At the DFT-r2SCAN level, F_{i}^{×} in CrNaK2F6 (Fm-3m, cubic) (supercell size: 30 atoms) shows a calculated max. energy gap near EF of 1.304 eV and a calculated gap between the highest occupied and lowest unoccupied levels of 1.081 eV.
At the DFT-HSE06 level, La_{Ti} (6-fold site) in epsilon-titanium monoxide (sublattice concentration 1/18) shows a DOS near EF (about ±0.4 eV) of 0.098 states/eV per atom.
According to DFT-r2SCAN, ZnRu3Si2 (1 0 1) (P4/mmm, tetragonal) (slab thickness = 11.1 Å) (remark: doubtful) has a DOS near EF (about ±0.2 eV) of 0.597 states/eV per atom.
According to DFT-r2SCAN, a two-dimensional crystal of indium(III) bromide (InBr3) (C2/m, monoclinic) (thickness 1 layer) has an E_vac − E_CBM of 4.06 eV.
According to DFT-PBEsol, V_{Sb}^{×} in Al7P4Sb3 (R3, rhombohedral) (supercell size: 42 atoms) (remark: doubtful: the moment doesn't fit the electron count, so bands are partly filled on this k-mesh) has a net spin magnetization integrated over the cell of 0.750 μB and a maximum atom-resolved spin moment of 0.089 μB.
At the DFT-r2SCAN level, O_{i}^{×} in ordered Mg0.25Cd0.75Te (I-42m, tetragonal) (supercell size: 40 atoms) shows a calculated max. energy gap near EF of 1.579 eV and a calculated gap between the highest occupied and lowest unoccupied levels of 1.579 eV.
At the DFT-PBEsol level, NbCa2N3 (0 0 1) (C2/c, monoclinic) (slab thickness = 10.5 Å) shows a surface energy per unit area of 1.44 J m-2.
According to PBEsol+DMFT, the (100) surface of SrTiNiAs2 (I-4m2) (3.9 Å film) has a calculated band gap of 0.00 eV.